With DFT-r2SCAN, we obtain for an O atom (bonded to 3 Ga; 3.96 Å from the defect) at interstitial H (charge -1; as a hydroxyl; nearest metals Ga at 2.6 Å, Ga at 2.6 Å, Zn at 3.1 Å, Zn at 3.1 Å and Zn at 3.2 Å) in amorphous InGaZnO4 (cooled at 3 K/ps) (remark: not checked against measurements; a learned potential made the glass; metals trap two of the electrons, and in HSE06 such forms are almost never as stable as charge +1; includes a lasting rearrangement of the glass; without the cell's charged background, about 0.2 eV higher per unit of positive charge; with the core hole its sign may differ) an initial-state O 1s binding-energy shift (relative to its element's mean in the defect-free film) of 0.61 eV and an initial-state O 1s binding-energy shift (relative to the same atom without the defect) of -0.20 eV.